Crystal; Theory; Remark; Nearest-neighbour Mn–Se distance in charge state -1 [angstrom]; Atomic charge of Mn by Bader partitioning, total charge -1 [e]
Mn interstitial inside the layer of free-standing monolayer 2H-WSe2; HSE; "the same atoms are lower as another defect; such sites, shapes and spins missed their lab check"; 2.31; 0.58